Q: What does BLYP give for orthorhombic Co2PtAl4 in Imm2, #44 (remark: doubtful: it includes the strain energy of another functional's geometry)?
A: The ΔHf is -0.41 eV per atom.